Calculated properties

ZnNiScO$_4$ [C2/c, monoclinic] by r2SCAN+U → hole mass 11° off the ab-plane normal 1.1 m_e, m$_h$ at 11° to [100] 2.2 m_e, b-axis hole mass m$_h$,b 5.4 m_e